DFT results

Q: What does a photodiode's simulation (drift-diffusion, with HSE06's gap and AMSET on r²SCAN's bands) give for MgZnGe₂As₄ [C2]?
A: The photodiode bandwidth is 34.07 GHz, the bandwidth-efficiency product is 34.07 GHz, the saturation current density is 3828.4 A/cm² and the quantum efficiency at 670 nm is 100 %.

Task: estimate the DFT-r2SCAN result for dysprosium indate [R3̄].
Answer: energy of formation -2.8 eV per atom

Q: What does r²SCAN+D4 give for BiSbS₃ [C2/m]?
A: The volume is 26 Å³ per atom.

Q: What does r²SCAN+rVV10 give for TlTaS₂ [P6̄m2]?
A: The net moment is 0.0 μB per atom.

Task: estimate the DFT-r2SCAN result for Na₂NiBeGa₄As₃ [R3m].
Answer: energy of formation -0.3 eV per atom

Task: estimate the DFT-r2SCAN result for NH4In4I5 [P-4].
Answer: calculated least direct gap 2.13 eV

Task: estimate the r²SCAN+rVV10 result for rhombohedral YOF [R-3m].
Answer: shear modulus 71 GPa and Young's modulus 185 GPa

Q: What does r²SCANh give for Cu₂MnF₆ [C2/m]?
A: The volume is 13 Å³ per atom.

Task: estimate the DFT-PBEsol result for Ti5O9 [C2/m].
Answer: calculated band gap 0.0 eV

Q: What does DFT-r2SCAN give for Fe₅Co₅Al₆Si₄ [P4/m]?
A: The energy of formation is -0.4 eV per atom.

Task: estimate the DFT-HSE06 result for LiMgAlO3 [Imm2].
Answer: calculated least direct gap 7.04 eV

Task: estimate the DFT-r2SCAN result for monoclinic GaAlO3 [C2/m] (temperature: 300, grain: 20).
Answer: lattice thermal conductivity in its best direction at 300 K by the Boltzmann equation in r2SCAN 36.34 W/(m K), mean lattice thermal conductivity with one isotope of each element at 300 K by the Boltzmann equation in r2SCAN 26.94 W/(m K), share of the heat-carrying phonons' scattering that is by four-phonon collisions at 300 K by the Boltzmann equation in r2SCAN 3.1 %, free path beyond which half of the heat is carried at 300 K by the Boltzmann equation in r2SCAN 71.3 nm, lattice thermal conductivity along a at 300 K by the Boltzmann equation in r2SCAN 19.80 W/(m K) and lattice thermal conductivity along b at 300 K by the Boltzmann equation in r2SCAN 36.34 W/(m K)

Task: estimate the r²SCAN+U result for Sm₂CuFeO₆ [P2₁/c] (remark: 4f moments left out).
Answer: largest atomic moment 3.78 μB, magnetisation 0.31 T and lead of parallel spins over the best other order -135 meV per magnetic atom

Task: estimate the AMSET without the carriers' screening of phonons (r²SCAN's bands fitted to HSE06's, with spin-orbit coupling) result for BaMgCdSb₂ [Pnma] (temperature: 600, bands: hse06, carriers: electrons, doping: 19).
Answer: Seebeck coefficient with 10¹⁹ electrons per cm³ at 600 K by AMSET -299 μV/K, peak power factor with electrons at 600 K by AMSET 9.4 μW/(cm K²), peak power factor with electrons at 600 K by AMSET along the best axis 21.0 μW/(cm K²), ratio of the best axis's peak power factor with electrons at 600 K by AMSET to the worst axis's at that doping 6.5 and peak figure of merit with electrons at 600 K for an assumed lattice 0.40

Q: What does r²SCAN+rVV10 give for In₇Ge₂P₇ [R3m]?
A: The shear modulus is 34 GPa and the Young's modulus is 88 GPa.

Task: estimate the r²SCAN+U result for MgCrP2O7 [C2] (remark: the crystal is unstable).
Answer: energy given off in reacting with ice 0.76 eV per molecule

Task: estimate the r²SCAN+rVV10 result for Ca₄SbBr₅ [I4₁/amd].
Answer: energy of formation -2.0 eV per atom

Task: estimate the DFT-HSE06 result for Be5Te4Se [I-4m2].
Answer: calculated band gap 2.6 eV

Task: estimate the DFT-r2SCAN result for Fe2SnS4 [P-42m].
Answer: shear modulus 25 GPa and Young's modulus 63 GPa

Task: estimate the r²SCAN+rVV10 result for the (211) surface of Li2BeSnTe4 [I-42m].
Answer: surface energy 0.5 J/m²

Task: estimate the r²SCAN+U result for RaNiO₃ [P6₃/mmc].
Answer: Debye mean of the sound speeds 2.17 km/s, highest sound speed in any direction 5.79 km/s, lowest sound speed in any direction 1.24 km/s, acoustic impedance of a polycrystal 33.2 MRayl and least lattice thermal conductivity at 300 K by Cahill's model 0.74 W/(m K)

Task: estimate the HSE06+D3 result for BaCu2O4 [P4/mnc].
Answer: calculated band gap 2.9 eV

Q: What does DFT-r2SCAN give for V2Mo2Fe2Si5 [Ibam]?
A: The rise of the highest Raman-active line for 1% of linear compression is 30.3 cm⁻¹.

Task: estimate the r²SCAN, Reuss's bound at 300 K result for terbium metaborate [Pbcn].
Answer: Reuss bulk modulus at 300 K by r2SCAN 124.0 GPa

Task: estimate the r²SCAN+rVV10 result for Mg₂CdTe₃ [P3m1].
Answer: volume 34 Å³ per atom

As measured, SiC (6H, P63mc) has a thermal conductivity of 4.9 W/(cm K) (298 K).
Q: What does Boltzmann equation in r²SCAN give for wurtzite silicon carbide (temperature: 300)?
A: The mean lattice thermal conductivity in r2SCAN at 300 K is 477.3 W/(m K), the lattice thermal conductivity in its worst direction at 300 K by the Boltzmann equation in r2SCAN is 428.86 W/(m K), the ratio of the best direction's lattice thermal conductivity to the worst's at 300 K by the Boltzmann equation in r2SCAN is 1.17, the mean width of the phonons, as a share of their frequency, at 300 K by the Boltzmann equation in r2SCAN is 0.13 % and the share of the lattice thermal conductivity that is tunnelling between modes at 300 K by the Boltzmann equation in r2SCAN is 0.01 %.

Q: What does r²SCAN+rVV10 give for SbAs₂Se₆ [C2/c]?
A: The net moment is 0.0 μB per atom.

Task: estimate the DFT-r2SCAN result for the (110) face of Y₂NiIr [Fm3̄m] (nonmagnetic calculation).
Answer: work function 3.3 eV

Q: What does DFT-r2SCAN give for InGaF6 [R-3]?
A: The bulk modulus is 30 GPa.

Experiment gives B2O3 (phase not stated) a mean surface energy of 0.096 J/m² (solid).
Q: What does DFT-r2SCAN give for the (110) face of boric oxide [I2₁3] (terminated at a different atomic plane) (remark: may be polar)?
A: The surface energy is 0.5 J/m².

Q: What does B3LYP give for Pb2HfO4 [Pbam]?
A: The static permittivity is 21.

Q: What does DFT-r2SCAN give for Hf4TeS [P63/mmc]?
A: The logarithmic mean energy of the phonons that couple in r2SCAN is 11.7 meV and the product of λ and the phonons' mean square energy is 44 meV².